{"formula": "CdHgZn2S4", "sg": "I-42m", "case": "+1% uniaxial deformation along [001]", "xc": "DFT-PBEsol", "energy relative to the unstrained cell [meV/atom]": 0.267, "uniaxial stress, positive in tension [GPa]": 0.423}
{"formula": "CrCo2Ge", "sg": "Fm-3m", "case": "-1.5% biaxial strain in the (110) plane", "xc": "PET-OMat-S (machine-learned potential)", "energy relative to the unstrained cell [meV/atom]": 6.297, "mean in-plane stress, positive in tension [GPa]": -5.825}
{"formula": "Ca2AuCu4As3", "sg": "P-4m2", "case": "(001) biaxial strain, ε = +2.4%", "xc": "DFT-r2SCAN", "remark": "doubtful", "energy relative to the unstrained cell [meV/atom]": 5.101}
{"formula": "sodium indate", "sg": "R-3m", "case": "-0.8% uniaxial deformation along [1-100]", "xc": "SevenNet-l3i5 (machine-learned potential)", "energy relative to the unstrained cell [meV/atom]": 0.429, "uniaxial stress, positive in tension [GPa]": -1.331}
{"formula": "Au6CuAl2", "sg": "C2/m", "case": "+3.6% biaxial (001) strain at constant perpendicular cell length", "xc": "MACE-MPA-0 (machine-learned potential)", "energy relative to the unstrained cell [meV/atom]": 25.63, "mean in-plane stress, positive in tension [GPa]": 6.037}
{"formula": "Ba5Ga5Sn", "sg": "P-6m2", "case": "-2.4% biaxial strain in the (0001) plane", "xc": "PET-OMat-S (machine-learned potential)", "energy relative to the unstrained cell [meV/atom]": 6.597, "mean in-plane stress, positive in tension [GPa]": -1.464}
{"formula": "KInS2", "sg": "Pna21", "case": "-1% biaxial strain in the (100) plane", "xc": "PET-OMAD-S+D3(BJ) (machine-learned potential)", "energy relative to the unstrained cell [meV/atom]": 1.168, "mean in-plane stress, positive in tension [GPa]": -0.735}
{"formula": "Zr5Cu3", "sg": "P4/mmm", "case": "(001) biaxial strain, ε = +0.5%", "xc": "EAM (force field)", "energy relative to the unstrained cell [meV/atom]": 0.402, "mean in-plane stress, positive in tension [GPa]": 0.671}
{"formula": "PdCu8", "sg": "I4/mmm", "case": "-1.2% uniaxial deformation along [001]", "xc": "MEAM (force field)", "energy relative to the unstrained cell [meV/atom]": 0.395, "uniaxial stress, positive in tension [GPa]": -0.876}
{"formula": "Pb4SSe2Te", "sg": "F222", "case": "-1.5% biaxial strain in the (110) plane", "xc": "GFN1-xTB (tight binding)", "energy relative to the unstrained cell [meV/atom]": 6.954, "mean in-plane stress, positive in tension [GPa]": -2.823}
{"formula": "B20 cobalt monosilicide", "sg": "P213", "case": "(110) biaxial strain, ε = -1.5%", "xc": "DFT-r2SCAN", "energy relative to the unstrained cell [meV/atom]": 7.292, "mean in-plane stress, positive in tension [GPa]": -7.436}
{"formula": "α-lithium nitride", "case": "(0001) biaxial strain, ε = +2%", "xc": "DFT (LDA)", "energy relative to the unstrained cell [meV/atom]": 4.521, "mean in-plane stress, positive in tension [GPa]": 3.212}
{"formula": "Sr4Zr3O10", "sg": "I4/mmm", "case": "+2% uniaxial deformation along [110]", "xc": "DFT-r2SCAN", "energy relative to the unstrained cell [meV/atom]": 3.457, "uniaxial stress, positive in tension [GPa]": 3.890}
{"formula": "4H hexagonal silver", "case": "-2% uniaxial deformation along [11-20]", "xc": "MACE-MPA-0 (machine-learned potential)", "energy relative to the unstrained cell [meV/atom]": 1.945, "uniaxial stress, positive in tension [GPa]": -1.822}
{"formula": "A15 Ta3Au", "case": "(111) biaxial strain, ε = -3%", "xc": "DFT-r2SCAN", "remark": "doubtful", "energy relative to the unstrained cell [meV/atom]": 21.75}
{"formula": "Nb2MnIn", "sg": "P4/mmm", "case": "(001) biaxial strain, ε = -0.5%", "xc": "MACE-MPA-0 (machine-learned potential)", "energy relative to the unstrained cell [meV/atom]": 0.626, "mean in-plane stress, positive in tension [GPa]": -1.163}
{"formula": "SrAg3Al2", "sg": "P6/mmm", "case": "+3% uniaxial deformation along [0001]", "xc": "AM05", "remark": "doubtful", "energy relative to the unstrained cell [meV/atom]": 5.904}
{"formula": "NiAuSn8", "sg": "C222", "case": "(001) biaxial strain, ε = -1%", "xc": "PET-OMat-S (machine-learned potential)", "energy relative to the unstrained cell [meV/atom]": 1.429, "mean in-plane stress, positive in tension [GPa]": -0.926}
{"formula": "CeBiTe", "sg": "P4/nmm", "case": "(100) biaxial strain, ε = -1.5%", "xc": "MACE-MPA-0 (machine-learned potential)", "energy relative to the unstrained cell [meV/atom]": 3.319, "mean in-plane stress, positive in tension [GPa]": -1.125}
{"formula": "Au2Cu", "sg": "Cmcm", "case": "(001) biaxial strain, ε = +1%", "xc": "PET-MAD-S 1.6 (machine-learned potential)", "energy relative to the unstrained cell [meV/atom]": 1.172, "mean in-plane stress, positive in tension [GPa]": 1.177}
{"formula": "Ta3W2Mo3", "sg": "Imm2", "case": "(010) biaxial strain, ε = +1%", "xc": "PET-MAD-S 1.6 (machine-learned potential)", "energy relative to the unstrained cell [meV/atom]": 3.057, "mean in-plane stress, positive in tension [GPa]": 2.995}
{"formula": "β-mercury sulfide", "case": "-3.6% [111] uniaxial strain, lateral dimensions fixed", "xc": "r2SCAN-L", "energy relative to the unstrained cell [meV/atom]": 9.116, "uniaxial stress, positive in tension [GPa]": -2.853}
{"formula": "magnesium iron hydride", "sg": "Fm-3m", "case": "+4.5% shear deformation between [110] and [001]", "xc": "WC", "energy relative to the unstrained cell [meV/atom]": 2.820, "shear stress [GPa]": 2.812}
{"formula": "Cu2CdGeTe4", "sg": "I-42m", "case": "+2% uniaxial strain along [001], other dimensions held", "xc": "GAM", "energy relative to the unstrained cell [meV/atom]": 1.590, "uniaxial stress, positive in tension [GPa]": 0.951}
{"formula": "MgZnBiSbN4", "sg": "Pc", "case": "-1% biaxial strain in the (001) plane", "xc": "PET-OMat-S (machine-learned potential)", "energy relative to the unstrained cell [meV/atom]": 0.548, "mean in-plane stress, positive in tension [GPa]": -0.608}
{"formula": "Cu2ZnGeTe4", "sg": "Ama2", "case": "-0.75% uniaxial strain along [010]", "xc": "SG4", "energy relative to the unstrained cell [meV/atom]": 0.336, "uniaxial stress, positive in tension [GPa]": -0.505}
{"formula": "Ac4SiGeI4", "sg": "P2/m", "case": "(001) biaxial strain, ε = -1.2%", "xc": "rev-vdW-DF2", "energy relative to the unstrained cell [meV/atom]": 2.233, "mean in-plane stress, positive in tension [GPa]": -0.730}
{"formula": "hexagonal tungsten carbide", "case": "+2.4% uniaxial deformation along [1-100]", "xc": "PET-MAD-S 1.6 (machine-learned potential)", "energy relative to the unstrained cell [meV/atom]": 9.579, "uniaxial stress, positive in tension [GPa]": 12.32}
{"formula": "strontium pyrotantalate", "sg": "Cmc21", "case": "+3% biaxial (001) strain at constant perpendicular cell length", "xc": "SevenNet-l3i5 (machine-learned potential)", "remark": "doubtful", "energy relative to the unstrained cell [meV/atom]": 25.40, "mean in-plane stress, positive in tension [GPa]": 8.861}
{"formula": "Zr3HfO8", "sg": "Pmm2", "case": "+1.5% shear deformation between [100] and [010]", "xc": "DFT-r2SCAN", "energy relative to the unstrained cell [meV/atom]": 1.406, "shear stress [GPa]": 2.659}
{"formula": "arsenopyrite-type rhodium diantimonide", "case": "-1.2% uniaxial deformation along [100]", "xc": "DFT-PBEsol", "energy relative to the unstrained cell [meV/atom]": 1.295, "uniaxial stress, positive in tension [GPa]": -1.643}
{"formula": "SrPbGe2O6", "sg": "Fm-3m", "case": "+1.5% [111] uniaxial strain, lateral dimensions fixed", "xc": "SevenNet-0 (machine-learned potential)", "energy relative to the unstrained cell [meV/atom]": 2.525, "uniaxial stress, positive in tension [GPa]": 4.549}